Formula, Case, Theory, Height of Hf relative to the top atomic plane of the clean surface [angstrom], Hf displacement from the ideal lattice site [angstrom], Distance from the hafnium atom to its nearest silicon neighbor [angstrom], Distance from the hafnium atom to its nearest titanium neighbor [angstrom], Bader charge of the hafnium atom [e], Maximum displacement of the host atoms [angstrom]
Hf_Si defect 0.5 Å beneath the Si/Ti-terminated (131) surface of C54 TiSi2, "c > b > a cell setting, Hf does not stay on the site when relaxed", rev-vdW-DF2, -0.17, 0.80, 2.70, 2.75, 1.02, 1.16